DFT results

Task: estimate the harmonic transition-state theory on rev-vdW-DF2 result for the reaction cyclo[CH(SiI3)CHCHCHCH]* → (Cp)* + SiI3* on Co/Si-terminated CoSi(100) (remark: this method missed its lab check on barriers).
Answer: log10 k_fwd (s⁻¹) at 200 °C 7.3, log10 k_fwd (s⁻¹) at 300 °C 8.4, log10 k_fwd (s⁻¹) at 400 °C 9.2, log10 of the site-normalized backward rate constant in s⁻¹ at unit coverages, 300 °C -4.3 and log10 γ at 300 °C, γ = reaction probability per gas-surface collision 0.0